Calculated properties

MgTi4N5 [Immm] / r2SCAN+DMFT at 600 K with no U on the anions / DMFT optical spectral weight below 0.5 eV relative to band theory 90 % / DMFT luminous transmittance of a 10 nm thick metallic film 74 % / flat-surface solar absorptivity calculated by DMFT 44.6 % / absorption coefficient at a wavelength of 5000 nm from dynamical mean-field theory 47.7 per μm / 5000 nm optical reflectivity within DMFT 94 % / Eg from paramagnetic DMFT optics 0.0 eV